| Formula | Space group | Theory | Theoretical band gap [eV] |
|---|---|---|---|
| chromium hexacarbonyl | Pnma | r²SCAN0 | 5.78 |
| tetragonal magnesium hydride | - | r²SCAN0 | 6.01 |